crystal  space group  case  functional  remark  substitution energy [eV]
monoclinic tantalum ditelluride  C2/m, No. 12  point defect Sb_Te (site 3 of 3), 1 out of 18  vdW-DF-cx  doubtful: it includes the strain energy of another functional's geometry  0.84